Bi2Te2S, 2D sheet; PBE+D3(BJ); electron affinity (EA) 4.85 eV
In2Ga3ScN6 in Pm; DFT-LDA; theoretical energy gap 0.65 eV
L10 NiFe; DFT (PBEsol); DOS near EF (about ±0.2 eV) 0.635 states/eV per atom; mean Fermi speed 4.596 10⁵ m/s; spin polarization near EF -28.94 %; largest atomic spin magnetic moment 2.541 μB; vs observed: Fe0.5Ni0.5 (alloy, Fm-3m): ordered moment 2.6 μB (for Fe, neutron diffraction and magnetometry)
Cd6Zn3HgSe2Te8 in C2; DFT (PBEsol); heat of formation -0.28 eV per atom